DFT results

P bound to the Ru vacancy in tetragonal Ru2Al3 (space group #139) (4 Ru and 5 Al around P, with one Al hop giving V_Al + Al_Ru) was studied in r²SCAN (remark: not checked against measurements), where its interstitial P–vacancy binding energy without zero-point correction (positive = attractive) equals 4.40 eV and its interstitial P–vacancy binding energy including zero-point energy (positive = attractive) equals 4.42 eV.
P bound to the Al vacancy in cubic Mo3Al (space group #223) (nearest neighbors of P: 12 Mo) was studied in PBEsol on rescaled r2SCAN geometries (remark: not checked against measurements), where its interstitial P–vacancy binding energy without zero-point correction (positive = attractive) equals 8.06 eV and its vacancy trap binding energy for the phosphorus interstitial (attraction positive, r2SCAN ZPVE included) equals 8.09 eV.
Within r²SCAN, P trapped at a vacancy of Rh in RhAl (space group Pm-3m) (P next to 8 Al and 6 Rh) (remark: not checked against measurements; the small cell strains the interstitial, raising its energy) is found to have an interstitial P–vacancy binding energy without zero-point correction (positive = attractive) of 4.01 eV and an interstitial P–vacancy binding energy including zero-point energy (positive = attractive) of 4.05 eV.
P bound to the Si vacancy in cubic cobalt monosilicide (space group #198) (phosphorus with 7 Co and 6 Si in its coordination shell) was studied in r²SCAN (remark: not checked against measurements), where its interstitial P–vacancy binding energy without zero-point correction (positive = attractive) equals 8.14 eV and its interstitial P–vacancy binding energy including zero-point energy (positive = attractive) equals 8.15 eV.